the (10-10) Mg4AuZn3 surface (R-3m) (6.6 Å film) was studied in BEEF-vdW, where its DOS within ~0.2 eV of EF equals 0.406 states/eV per atom.
Within TM, V2WB6 (P6/mmm) (remark: doubtful: it includes the strain energy of another functional's geometry) is found to have an enthalpy of formation of -0.61 eV atom⁻¹.
Within LDA, Ga substituting for Zn (4-fold site) in Zn2TiO4 (P4322) (1 in 8) is found to have a total magnetization of the cell of 0.941 μB and a largest local magnetic moment (spin contribution) of 0.407 μB.
Within PBEsol, PtPd8Sn2 (Immm) is found to have a Debye temperature (elastic) of 252.6 K.